RPA@r²SCAN predicts that monoclinic CsAsH (space group C2/m, #12) has a formation energy from the elements of -0.39 eV atom⁻¹.
r²SCAN gives rhombohedral InFe6Si (space group R-3m, #166) (no spin) a density of states within about 0.2 eV of the Fermi energy of 1.693 states/eV per atom.
HSE predicts that orthorhombic Cd3STe2 (space group Imm2, #44) (-3% biaxial strain in the (001) plane) has a calculated direct gap Eg,dir of 1.066 eV.
GFN1-xTB (tight binding) predicts that cubic Ga4P3N (space group Pm-3m, #221) has a cell volume per atom of 16.9 A^3/atom.
PET-OMAD-S (machine-learned potential) predicts that rhombohedral Hg4Zn3STe6 (space group R3m, #160) has a Voigt–Reuss–Hill shear modulus of 14.02 GPa, a VRH Young's modulus of 38.07 GPa, an elastic constant C11 of 63.09 GPa, an elastic constant C12 of 34.70 GPa, an elastic constant C13 of 31.49 GPa and an elastic constant C33 of 82.15 GPa.
BEEF-vdW predicts that rhombohedral Al6GaSb4As3 (space group R3m, #160) has a calculated direct gap Eg,dir of 0.361 eV.
r²SCAN gives tetragonal Hf2NbO6 (space group P4_2/mnm, #136) a ρ of 8.227 g/cc, an average nearest-neighbour interatomic distance of 2.046 Å, an a-axis length of 4.809 Å, a cell parameter along the c axis of 9.528 Å and a mean distance d_avg of the 6 nearest atoms from the Hf site of 2.079 Å.
GGA-PBEsol gives hexagonal CuCNTe (space group P6_3mc, #186) a harmonic average of the effective mass of holes over crystal directions of 0.343 mₑ, a Voigt–Reuss–Hill shear modulus of 14.24 GPa, a VRH Young's modulus of 38.45 GPa, an elastic constant C11 of 52.23 GPa and an elastic constant C12 of 28.78 GPa.